Simulation summary

PBEsol ΔSCF on r2SCAN geometries predicts that Si on La's site next to a vacancy of O in hexagonal La2O3 (P-3m1) (charge +3, on the O site with 6 La at 2.73 Å and the O site with 4 La at 2.37 to 2.45 Å, atom: O with 1 Si at 1.68 Å and 3 La at 2.45 to 2.51 Å, 1.7 Å from the defect) (remark: such values missed their lab check) has an oxygen 1s core-electron binding energy minus its value at the same site in the defect-free lattice of 1.49 eV and an O 1s core-level shift with respect to the site-averaged pristine bulk value of 1.62 eV. DFT (r2SCAN) predicts that 3C-SiC (space group F-43m) doped with 1.5×10²¹ cm⁻³ Cd occupying 3.12% of the C sites (neutral dopants in a periodic supercell, undoped r2SCAN lattice parameters, without SOC) (remark: not checked against measurements; its carriers are neither clearly free nor bound) has a calculated band-centre energy of the second-lowest majority-spin gap-state band, referenced to the VBM of 1.92 eV, a calculated bottom of the second majority-spin impurity band from the bottom of the gap, above the valence-band edge of 1.79 eV, a calculated top edge of the second-lowest spin-majority impurity band in the band gap relative to the valence band maximum of 2.17 eV, an occupancy of the second-lowest majority-spin band of impurity states in the forbidden gap of 100 %, a fraction on the cadmium atom of the second-lowest majority-spin impurity band in the gap of 28 % and a weight of the second-lowest majority-spin in-gap impurity band on the atoms neighboring Cd of 27 %. B2GP-PLYP-D3(BJ)//ωB97X-D3(BJ) gives gaseous VCp(OH)⁺ (triplet, cation of: (cyclopentadienyl)(hydroxo)vanadium) (remark: the singlet is spin-contaminated, so the true gap is probably about twice this) a ΔE_elec(singlet − triplet) of 0.34 eV. PBEsol (partly with r2SCAN force constants) + T-matrix and Boltzmann transport predicts that Pb on Zn's site in ZnInGaO4 (R3m) (ordered model, charge +2, no free-carrier scattering, 1e20 defects/cm³) (remark: the same calculation in r2SCAN missed its lab check on dopants that give free carriers; the defect's scattering is probably a little low; the real, disordered material conducts heat much less well) has an average inverse relaxation time for phonon-defect scattering at 0.5 THz of 0.057 ns⁻¹, an average inverse relaxation time for phonon-defect scattering at 1 THz of 1.4 ns⁻¹, an average inverse relaxation time for phonon-defect scattering at 1.5 THz of 21 ns⁻¹, an average inverse relaxation time for phonon-defect scattering at 2 THz of 150 ns⁻¹, an average inverse relaxation time for phonon-defect scattering at 3 THz of 69 ns⁻¹ and an average inverse relaxation time for phonon-defect scattering at 4 THz of 62 ns⁻¹. hybrid DFT (HSE06) gives chromium incorporated on the zinc sublattice (CrZn) in wurtzite zinc oxide (charge +1, spin 3/2, about Cs symmetry, nucleus: O with 1 Cr at 1.91 Å and 3 Zn at 1.99 to 2.04 Å, 1.91 Å from the atom with the most spin, mean of 2 alike) an integrated p spin density inside the atomic PAW sphere of 0.021 electrons. LAK ΔSCF on r2SCAN geometries gives a Zn atom (neighbours O at 1.91, 1.97 and 1.99 Å; H at 1.73 Å; nearest metal In at 2.95 Å; 1.73 Å from the defect) at interstitial H (charge -1; as H on metal; nearest metals Zn at 1.7 Å, In at 1.9 Å, In at 3.1 Å, Zn at 3.2 Å and In at 3.2 Å) in a-In–Ga–Zn–O with cation ratio In:Ga:Zn = 4:1:1 (remark: not checked against measurements; a learned potential made the glass; usually not the lowest form at this charge; without the cell's charged background, about 0.2 eV higher per unit of positive charge) a Zn 2p BE shift vs. mean Zn BE of the defect-free film of -0.32 eV. optB88-vdW//rev-vdW-DF2 gives the reaction TiCpCl3(g) + 2 SiCl4(g) + 13 H2(g) → TiSi2(s) + 5 CH4(g) + 11 HCl(g) (remark: this method missed its lab check, putting depositions too far uphill) an E_elec(products) − E_elec(reactants) of 3.93 eV, a Gibbs free energy of reaction at 200 °C and 1 bar partial pressure of each gas of 4.25 eV, a Gibbs free energy of reaction at 300 °C and 1 bar partial pressure of each gas of 4.08 eV and a Gibbs free energy of reaction at 400 °C and 1 bar partial pressure of each gas of 3.94 eV. PBE0-D3(BJ) on r2SCAN+rVV10 geometries gives the reaction Si-N + H2 → Si-H + H-N of one molecule with one Si-N bond in hydrogenated amorphous silicon carbonitride (SiCN:H) with 21% H (modelled as Si46N32C26H28) (mean over 3 typical bonds) (remark: the same calculation in r2SCAN+rVV10 missed its lab check on reaction energies; the glass is a bond-switching model; this glass's gap and easiest reactions may be those of defects; many such bonds gave no path; at some sites the attacked bond doesn't fully break) a net reaction energy E_rxn (reference: molecule in vacuum and empty glass matrix, negative values favorable) of 1.11 eV.